| compound | space group | functional | bulk modulus B<sub>0</sub> [GPa] | expt. |
|---|---|---|---|---|
| C16H48Si8 | P-1 | r²SCAN+rVV10 | 8 | - |
| Al<sub>2</sub>Ir<sub>2</sub>Ba | P4/nmm | r2SCAN | 98 | - |
| Pt<sub>2</sub>Hf<sub>2</sub>Y | I4/mmm | r2SCAN | 135 | - |
| LaCuAl3 | I4mm | r2SCAN | 86 | - |
| SnNi<sub>2</sub>Ba | Pmmn | r2SCAN | 57 | - |
| Sn<sub>2</sub>Au<sub>2</sub>CaBa | P-3m1 | r2SCAN | 55 | - |
| Ga<sub>6</sub>PdCa<sub>2</sub> | P-3m1 | r2SCAN | 70 | - |
| AlAuSr<sub>2</sub> | P2<sub>1</sub>/m | r2SCAN | 35 | - |
| SrNi5As3 | Cmcm | r2SCAN | 133 | - |
| plutonium oxyfluoride (PuOF) | P4/nmm | r2SCAN | 122 | - |
| K | Im-3m | r2SCAN | 4 | bulk modulus 3.18 GPa (bcc) |
| MgSb<sub>4</sub>Se<sub>7</sub> | P-3m1 | r²SCAN+rVV10 | 38 | - |